[PBEsol+DMFT] LaCoC2 (space group P41): calculated band gap = 0.00 eV